{"compound": "MnFe2Pd4Ni5", "space_group": "Pmm2", "system": "biaxial ε∥ = +1%, (001) plane", "method": "DFT (LDA)", "magnetic moment [μB/atom]": 1.2}
{"compound": "IrCo3", "space_group": "Cmmm", "method": "DFT (LDA)", "magnetic moment [μB/atom]": 1.2}
{"compound": "CeRu2Si2", "space_group": "I4/mmm", "method": "rSCAN", "magnetic moment [μB/atom]": 0.1}
{"compound": "LaV2BiO6", "space_group": "R32", "method": "hybrid DFT (HSE06)", "magnetic moment [μB/atom]": 0.4}
{"compound": "Cr2SeTe", "space_group": "P4mm", "system": "+0.8% uniaxial strain along [100]", "method": "DFT-PBEsol", "magnetic moment [μB/atom]": 0.2}
{"compound": "copper difluoride (CuF2)", "system": "two-dimensional structure", "method": "MS2", "magnetic moment [μB/atom]": 0.3}
{"compound": "V2Ir3Cu3", "space_group": "P-4m2", "system": "at 5 GPa", "method": "WC", "magnetic moment [μB/atom]": 0.2}
{"compound": "FeCoB", "space_group": "Fmmm", "method": "DFT-PBEsol", "magnetic moment [μB/atom]": 1.0}
{"compound": "hübnerite (manganese tungsten oxide)", "system": "biaxial ε∥ = +1.5%, (100) plane", "method": "DFT-PBEsol", "magnetic moment [μB/atom]": 0.8}
{"compound": "Nd2Ru3Fe3Si4", "space_group": "P2/m", "method": "DFT-PBEsol", "magnetic moment [μB/atom]": 0.8}
{"compound": "Li2CuW2O8", "space_group": "P-1", "system": "+3% uniaxial strain along [100], other dimensions held", "method": "DFT-PBE", "magnetic moment [μB/atom]": 0.1}
{"compound": "Cr2RhP2O10", "space_group": "P21/c", "method": "PBE+U", "magnetic moment [μB/atom]": 0.3}